Simulation summary

r2SCAN run on Si [Fd-3m], in shear on (001) along [110], other stresses relaxed finished: strain perpendicular to the slip plane at a shear strain of 1.4% = 0.0 %, strain perpendicular to the slip plane at a shear strain of 3.5% = 0.1 %, strain perpendicular to the slip plane at a shear strain of 7% = 0.3 %, strain perpendicular to the slip plane at a shear strain of 10.5% = 0.8 %, strain perpendicular to the slip plane at a shear strain of 14% = 1.3 %, strain perpendicular to the slip plane at a shear strain of 17.5% = 1.7 %